## Lu5C in #166
HSE06 results
computed band gap: 0.00 eV

## Sr2SCl2 in #164
rev-vdW-DF2 results
remark: without LO-TO splitting
highest zone-center phonon: 225 cm-1

## Ca8LiPd3 in P422
r²SCAN results
formation energy: -0.37 eV/atom

## Ga3AgSc2 in #25, P = 12 GPa
PBEsol results
lowest optical phonon at the zone centre (negative if imaginary): 86.19 cm⁻¹

## zincblende cadmium sulfide, [001], [110] shear strain component = +6.75%
r²SCAN results
mean distance to the nearest neighbour: 2.539 Å
shortest distance from Cd to its first shell of neighbours: 2.539 Å
longest distance from Cd to its first shell of neighbours: 2.557 Å

## In3ZnPTe4 in #1
PET-OMat-S+D3(BJ) (machine-learned potential) results
formation energy: -0.29 eV/atom

## rutile germanium dioxide, uniaxial strain ∥ [001]: +1.6%, transverse dimensions constant
r²SCAN results
energy relative to the unstrained cell: 3.807 meV/atom
uniaxial stress, positive in tension: 8.767 GPa

## InVO2 in #166
r²SCAN results
spin polarisation near the Fermi level: 77.91 %
largest spin moment on one atom: 1.551 μB

## GaCl (gallium monochloride) in #12
MACE-MPA-0+D3(BJ) (machine-learned potential) results
remark: doubtful: it relaxed to a cell whose proportions differ from the given one's by over 8%; without LO-TO splitting
highest zone-center phonon: 327 cm-1

## Nb3V in #225
RPA@r2SCAN results
formation energy: 0.04 eV/atom

## V3Al in Pm-3n, +1.5% uniaxial strain along [110]
PBEsol results
magnetic moment: 0.00 μB/atom

## LiRh2Zr in #123, [110], [001] shear strain component = +3.6%
PBEsol results
density of states within about 0.2 eV of the Fermi level: 0.453 states/eV per atom
mean Fermi velocity: 5.041 10⁵ m/s
energy relative to the unstrained cell: 4.287 meV/atom
shear stress: 2.604 GPa